formula  symmetry  method  remark  result
Cs2PdTeO6  P-3m1  r²SCAN  -  formation energy -1.24 eV/atom
Ca$_{2}$Cu$_{4}$Ge$_{3}$Pt  P-4m2  r²SCAN  -  states at Fermi level with spin-orbit coupling 0.37 per eV per atom
O$_{6}$PdRh$_{2}$Zn  Cmmm  r²SCAN  -  site moments (Pd) 0.06 μB; site moments (Rh) 0.38 μB
Cs5CdNi4F15  P63/mmc  r2SCAN+U  -  electrons per atom (filled shells, F 2p) 5.8; band centre from the valence band top (filled shells, F 2p) -2.39 eV
Al$_{4}$CoPdY$_{2}$  Amm2  r²SCAN  -  permittivity at 633 nm (ε1) -1.8; permittivity at 633 nm (ε2) 19
Gd$_{2}$O$_{6}$U  Immm  r²SCAN  -  energy above hull 0.0 meV/atom; cohesive energy 7.07 eV/atom; density 9.29 g/cm³; formation energy with spin-orbit coupling -3.695 eV/atom
ErP$_{2}$RbSe$_{7}$  C2  HSE  4f levels left out  calculated band gap 2.28 eV
AgLa$_{2}$Zr  P4/mmm  r²SCAN  -  interband ε2 (3 eV) 9.2; interband ε2 (5 eV) 4.5